Ag3SiF7 [No. 8] (biaxial ε∥ = +3%, (100) plane) was studied in GGA-PBEsol, where its lowest zone-centre optic mode frequency (negative when imaginary) equals 23.77 cm^-1.